- LuTi2Ga4 (space group I4/mmm, #139), ε_[001] = +1.2%, uniaxial: PET-OMAD-S (machine-learned potential) strain energy 0.668 meV per atom, uniaxial stress (+ tensile, − compressive) 1.090 GPa
- Ba2C2Te (space group C2/m): WC average electron effective mass 0.46 m₀